{"formula": "Q³ α-cristobalite SiO2(101) surface (4.9 SiOH nm⁻²)", "case": "band of the Si-O stretch of O bonded to Ge and Si (mixed with the Ge-O stretch of O bonded to Ge and Si; one mode per cell) at the reacting site after the step Ge-O-H* + HfCl4 → Ge-O-HfCl3* + HCl (earlier: GeCl4 binds at O-H and loses Cl as HCl, then H2O replaces the grafted group's Cl with OH, releasing HCl (three times)), simulation cell of 1.6 nm²", "xc": "GGA-PBEsol", "remark": "not checked against measurements; the product may have lower forms", "infrared intensity (per cell, field normal to the surface) [km/mol]": 240}